Calculated properties

When CsCl-type RhAl (+2% uniaxial deformation along [110]) is calculated with DFT-r2SCAN, the softest optical mode frequency at q = 0 (negative if unstable) is 265.9 cm-1.

We ran PET-OMat-S (machine-learned potential) on MgCdHgSnO4 (Cm) and found that its softest optical mode frequency at q = 0 (negative if unstable) is 31.74 cm-1.

When Li2LaYSe4 (P2/m) is calculated with DFT-PBEsol, the softest optical mode frequency at q = 0 (negative if unstable) is 49.05 cm-1, the ε∞ (isotropic average) is 7.119 and the long-wavelength refractive index n∞ averaged over polarisation directions is 2.668.

When MnAu5 (P-62m) is calculated with DFT-HSE06, the softest optical mode frequency at q = 0 (negative if unstable) is 54.13 cm-1.